First-principles data

Task: estimate the r²SCAN result for rhombohedral Ba3SrPt3 (space group R-3, No. 148).
Answer: calculated bandgap energy 0.00 eV